Computed values

At the HSE03 level, the (010) surface of NbMo5 [C2/m] (6.7 Å film) (remark: doubtful) shows a near-Fermi-level density of states (DOS, window half-width ≈ 0.2 eV) of 0.764 states/eV per atom. According to rev-vdW-DF2, a 2D sheet of Hf₃PtS₄Te₄ [P2/m, monoclinic] (2 layers) has a calculated energy band gap of 0.00 eV. At the r²SCAN+D3(BJ)-ATM+SOC level, the (1 1 0) surface of LiNbOsSn [F4̄3m, cubic] (6.7 Å film) (remark: doubtful: it includes the strain energy of another functional's geometry) shows a surface energy γ of 2.28 J/m². According to r²SCAN+SOC, MgSc2ZrO [P2/m] has a near-Fermi-level density of states (DOS, window half-width ≈ 0.4 eV) of 0.618 states/eV per atom. According to PBEsol+D3, a neutral selenium monovacancy (site 2 of 7) in MgZn₆Se₇ [R3m, rhombohedral] (42-atom cell, from the pure elements) (remark: doubtful: it includes the strain energy of another functional's geometry) has a formation energy of 3.92 eV. According to DFT (PBEsol), As substituting for S (site 3 of 4) in BaAl4S7 [Pmn21] (1 in 14) has a total spin magnetic moment of the cell of 1 μ_B and a maximum site-projected spin moment of 0.336 μ_B. At the LC-ωPBE level, a neutral rubidium monovacancy in Rb₂LiTiCl₆ [P3̄m1, trigonal] (30-atom cell) (remark: doubtful) shows a calculated maximum gap around the Fermi energy of 4.281 eV. According to hybrid DFT (HSE06), a (010) film of TiNb3Ga2 (about 13 Å thick (on the ordered crystal's own axes), with Zn for the outermost Ga) has a near-Fermi-level density of states (DOS, window half-width ≈ 0.2 eV) of 0.606 states/eV per atom. At the hybrid DFT (HSE06) level, a neutral rhodium antisite on the gallium site (site 3 of 3) in Ca₂Rh₃NiGa₄ [P4̄m2, tetragonal] (30-atom cell) shows a near-Fermi-level density of states (DOS, window half-width ≈ 0.4 eV) of 0.360 states/eV per atom. At the DFT (r2SCAN) level, Ag₂CuSiS₄ [I4̄, tetragonal] shows an a-axis length of 5.586 angstrom and a cell parameter along the c axis of 10.32 angstrom. According to hybrid DFT (HSE06), the (112̄0) surface of NiAs-type TiSe [P6₃/mmc, hexagonal] (10.1 Å film) has a near-Fermi-level density of states (DOS, window half-width ≈ 0.2 eV) of 0.339 states/eV per atom. According to DFT (r2SCAN), ordered In₀.₈Ga₀.₂As [I4̄, tetragonal] (remark: doubtful: the gap is so narrow that the bands may be inverted) has a directionally averaged hole effective mass (harmonic mean) of 0.042 mₑ. At the DFT (PBEsol) level, the (0 1 0) surface of CoMnS₃ [P2₁/m, monoclinic] (11.4 Å film) (remark: doubtful) shows a vacuum work function of 5.38 eV. At the PET-MAD-S 1.6 (machine-learned potential) level, PdAu4Ag4 [I4/mmm] shows an incompressibility of 109 GPa. At the r²SCAN+D3(BJ) level, a sheet of Al2Si2P3Br3 [P31m] (3 layers) (remark: doubtful) shows a VBM depth below vacuum of 6.37 eV. According to DFT (PBEsol), HfTa₄C₅ [I4/m, tetragonal] has a near-Fermi-level density of states (DOS, window half-width ≈ 0.4 eV) of 0.292 states/eV per atom. According to WC, the (1 0 0) surface of Pd₂Au₃In₈ [Cmmm, orthorhombic] (9.2 Å film) has a vacuum work function of 4.14 eV. According to DFT (r2SCAN), a neutral zirconium monovacancy (14-fold site) in Zr₂Ga [P6₃/mmc, hexagonal] (36-atom cell) has a near-Fermi-level density of states (DOS, window half-width ≈ 0.4 eV) of 0.823 states/eV per atom. According to DFT (r2SCAN), Ga substituting for In in Mg2Ag3In [Cmmm] (16.7% Ga) has a near-Fermi-level density of states (DOS, window half-width ≈ 0.4 eV) of 0.231 states/eV per atom. At the hybrid DFT (HSE06) level, the (1 0 0) surface of PbFCl-type NdSeF (4.0 Å film) shows a CBM depth below vacuum of 3.69 eV. According to AM05, Mn substituting for Al (6-fold site) in delta-Al3Ni2 [P-3m1] (1 in 18) has a near-Fermi-level density of states (DOS, window half-width ≈ 0.4 eV) of 0.341 states/eV per atom, a spin polarisation of the electronic states near the Fermi level of 2.39 %, a total spin magnetic moment of the cell of 4.253 μ_B and a maximum site-projected spin moment of 3.474 μ_B. According to DFT (r2SCAN), a neutral Te-on-Se antisite in Pb6S3Se2Te [P-3m1] (36-atom cell, from the pure elements) has a formation energy of 0.50 eV. According to PET-MAD-S 1.6 (machine-learned potential), Mo substituting for Nb (next to 12 Nb, 1 Pd and 1 W) in Nb6WPd [I4/mmm] (1 in 24) has a substitution energy E_sub of -0.21 eV. At the DFT (r2SCAN) level, ordered MgHf₀.₅Zr₀.₅Ni₂ [Cmmm, orthorhombic] shows a calculated energy band gap of 0.00 eV. At the DFT (LDA) level, antimony on the tellurium site in ordered Cs₀.₅Rb₀.₅Te₀.₅Se₀.₅ [P3m1, trigonal] (1 in 9) shows a calculated energy gap between occupied and unoccupied states of 0.000 eV. According to DFT (r2SCAN), a neutral indium antisite on the gallium site in InGaMgO₄ [R3m, rhombohedral] (28-atom cell) has an average outward displacement of the defect's nearest neighbors of 0.127 angstrom and a largest displacement of a host atom of 0.134 angstrom. At the DFT (r2SCAN) level, a neutral Nb interstitial in Nb5Ga2Sb [I4/mcm] (32-atom cell, from the pure elements) shows a formation energy of 4.94 eV. According to DFT (LDA), NiCuZnAl [P4mm] has a near-Fermi-level density of states (DOS, window half-width ≈ 0.4 eV) of 0.343 states/eV per atom. At the LDA+U+SOC level, FrMnBr₃ [P6₃/mmc, hexagonal] (remark: not the ground state) shows a maximum site-projected spin moment of 4.569 μ_B and a largest magnitude of the atomic orbital moment μ_L of 0.008 μ_B. At the DFT (PBEsol) level, MnAl₂O₄ spinel [Fd3̄m, cubic] (remark: not the ground state; doubtful: two programs disagree under PBEsol) shows a ΔE_f of -2.64 eV per atom. Experiment gives it a formation enthalpy of -2100 kJ/mol, or -3.1098 eV/atom (298 K). At the rVV10 level, Li2IrCl6 [R-3] shows a ΔE_f of -1.28 eV per atom. According to DFT (r2SCAN), O substituting for F in RbCuFCl2 [I4/mcm] (1 in 6) has an a-axis length of 7.505 angstrom, a cell parameter along the c axis of 7.639 angstrom, a doped-site bond distance d_avg, averaged over the 2 nearest neighbours of 1.830 angstrom and a ΔV_atom/V_atom of -0.301 %.